Within LDA, Hf6MnAsP [P-6] (remark: doubtful: it includes the strain energy of another functional's geometry) is found to have an enthalpy of mixing ΔH_mix from the P-62m end members Hf6MnAs2 and Hf6MnP2 of -1.078 meV per atom.